Computed values

Formula & Space group & System & Method & Surface energy [J/m^2] \\
\hline
Co$_2$HfAl & Fm$\bar{3}$m & (110) surface plane & r2SCAN & 2.4 \\